Simulation summary

We ran mBEEF on Sc3InO [Pm-3m] and found that its formation energy is -1.58 eV/atom.

We ran r2SCAN meta-GGA on Hf2RhAu3 [P4mm] (+1% [110] uniaxial strain, lateral dimensions fixed) and found that its lowest optical phonon at the zone centre (negative if imaginary) is 64.67 cm⁻¹.

When SrCu3Ag2 [P6/mmm] is calculated with OFR2, the formation energy is -0.05 eV/atom.

We ran r2SCAN meta-GGA on Na2Te5 [C2/m] and found that its lattice constant a is 9.964 Å, its lattice constant b is 8.788 Å, its lattice constant c is 5.906 Å, its density is 4.736 g/cm³, its mean distance to the nearest neighbour is 2.966 Å and its β of the conventional cell is 112.0 °.

When CrNi5 [Cmmm] is calculated with HISS, the magnetic moment is 1.52 μB/atom.

We ran DFT-LDA on kesterite Li2CuPS4 and found that its hole mass (harmonic mean over directions) is 1.028 m_e.

When Y2AgSn [P4/mmm] is calculated with PET-OMAD-S (machine-learned potential), the formation energy is -0.57 eV/atom.

When CsRbCdBe2O4 [Cm] is calculated with DFT (PBEsol) (remark: doubtful), the hole mass (harmonic mean over directions) is 2.579 m_e.

We ran r2SCANh on Ca6Ge2O [Fm-3m] and found that its calculated smallest direct gap is 1.010 eV.

When Ag2CdSnS2Se2 [Fmm2] is calculated with LAK, the electron effective mass is 0.13 m_e.

When AuGa2AlSb4 [C2/m] is calculated with vdW-DF-C09, the formation energy is 0.05 eV/atom.

When ordered InTe0.5Se0.5 [Cm] (+3% [010] uniaxial strain) is calculated with optB88-vdW (remark: doubtful: it relaxed to a cell whose proportions differ from the given one's by over 8%), the calculated smallest direct gap is 0.481 eV.